Simulation summary

We ran PBEsol ΔSCF on r2SCAN+rVV10 geometries on a C atom (in C7H19HfN2O; bonded to 3 H and O) of the adsorbed product of the step O-Hf(NEtMe)3* + MeOH → O-Hf(NEtMe)2(OMe)* + HNEtMe (earlier: Hf(NEtMe)4 binds at O-H and loses NEtMe as HNEtMe) on α-cristobalite SiO2(101) with 4.9 single silanols per nm² (coverage 0.61 per nm²) (remark: its lab check passed, but had no case like this; the product may have lower forms) and found that its core-level C 1s binding energy (from the vacuum level of the adsorbate-free surface, calibrated to one measured line) is 291.54 eV.
When a C atom (in C2H5; bonded to 2 H and C, and to 3 Mo of the surface) of reacted GaEt3 (split into C4H10Ga (on Mo) and C2H5 (on Mo)) on pristine Mo(110) (coverage 0.89 per nm²) is calculated with r2SCAN ΔSCF on r2SCAN+rVV10 geometries (remark: its lab check passed, but had no case like this; other products may be lower), the core-level C 1s binding energy (from the Fermi level, calibrated to one measured line) is 284.60 eV.
We ran HSE06 ΔSCF on r2SCAN+rVV10 geometries on a C atom (bonded to 3 H and C; C-C 1.55 Å; one of 3 alike) of intact adsorbed W(NtBu)2(NMe2)2 on bare α-Al2O3(0001) (coverage 0.73 per nm²) (remark: its lab check passed, but had no case like this) and found that its core-level C 1s binding energy (from the vacuum level of the adsorbate-free surface, calibrated to one measured line) is 290.81 eV.
We ran r2SCAN ΔSCF on r2SCAN+rVV10 geometries on a C atom (bonded to 2 F and C, and to O of the surface) of intact adsorbed hexafluorobutadiene on OH-terminated m-HfO2(-111) (terminal OH: 2.3 nm⁻², bridging OH: 2.3 nm⁻²) (coverage 0.76 per nm²) (remark: its lab check passed, but had no case like this; a bond of the surface opens) and found that its core-level C 1s binding energy (from the vacuum level of the adsorbate-free surface, calibrated to one measured line) is 295.48 eV.
We ran PBEsol ΔSCF on r2SCAN+rVV10 geometries on a C atom (bonded to 3 H and C, and to Ru of the surface) of intact adsorbed acetylacetone (enol) on pristine Ru(0001) (coverage 0.99 per nm²) (remark: its lab check passed, but had no case like this) and found that its core-level C 1s binding energy (from the Fermi level, calibrated to one measured line) is 284.97 eV.
We ran PBEsol ΔSCF on r2SCAN+rVV10 geometries on a C atom (in C2H3O2; bonded to 3 H and C) of reacted acetic acid (split into C2H3O2 (on In and Zn) and H (on O)) on bare amorphous InGaZnO4 (coverage 0.86 per nm²) (remark: its lab check passed, but had no case like this; one small patch, and a learned potential made the glass; other products may be lower) and found that its core-level C 1s binding energy (from the vacuum level of the adsorbate-free surface, calibrated to one measured line) is 291.04 eV.
When a C atom (in C7H5CoO2; bonded to H, 2 C and Co; one of 5 alike) of reacted CoCp(CO)2 (inserted into a surface Si-Si bond) on Si(100)-(2×1), with one F on each dimer atom (coverage 0.85 per nm²) is calculated with PBEsol ΔSCF on r2SCAN+rVV10 geometries (remark: its lab check passed, but had no case like this; other products may be lower), the core-level C 1s binding energy (from the vacuum level of the adsorbate-free surface, calibrated to one measured line) is 290.54 eV.
We ran PBEsol ΔSCF on r2SCAN+rVV10 geometries on a C atom (bonded to 2 H and 2 C; one of 2 alike) of intact adsorbed BuNH2 on amorphous Si3N4 (NH2: 4.3 nm⁻², NH: 4.3 nm⁻²) (coverage 0.86 per nm²) (remark: its lab check passed, but had no case like this; one small patch, and a learned potential made the glass; the surface is metastable, as it has a lower form; a bond of the surface opens) and found that its core-level C 1s binding energy (from the vacuum level of the adsorbate-free surface, calibrated to one measured line) is 290.05 eV.
We ran HSE06 ΔSCF on r2SCAN+rVV10 geometries on a C atom (bonded to 2 O and C, and to O of the surface) of intact adsorbed acetic acid on bare monoclinic-phase ZrO2 (-111) substrate (coverage 0.75 per nm²) (remark: its lab check passed, but had no case like this; at best metastable, as a reacted form is lower) and found that its core-level C 1s binding energy (from the vacuum level of the adsorbate-free surface, calibrated to one measured line) is 294.65 eV.
When a C atom (in C2H6In; bonded to 3 H and In; one of 2 alike) of the adsorbed product of the step InMe3 → InMe2* + Me* on pristine Ir(111) (coverage 0.98 per nm²) is calculated with PBEsol ΔSCF on r2SCAN+rVV10 geometries (remark: its lab check passed, but had no case like this; the product may have lower forms), the core-level C 1s binding energy (from the Fermi level, calibrated to one measured line) is 282.73 eV.
When a C atom (bonded to 3 H and B, and to Rh of the surface; one of 3 alike) of intact adsorbed BMe3 on pristine Rh(111) (coverage 1.01 per nm²) is calculated with RPBE ΔSCF on r2SCAN+rVV10 geometries (remark: its lab check passed, but had no case like this), the core-level C 1s binding energy (from the Fermi level, calibrated to one measured line) is 283.62 eV.
We ran HSE06 ΔSCF on r2SCAN+rVV10 geometries on a C atom (bonded to H and 2 N; C-N 1.32 to 1.34 Å) of gaseous 1,2,4-triazole (isolated molecule) and found that its core-level C 1s binding energy (from the vacuum level, calibrated to one measured line) is 292.87 eV and its core-level C 1s binding-energy shift (relative to C bonded to 4 H in gaseous CH4) is 2.03 eV.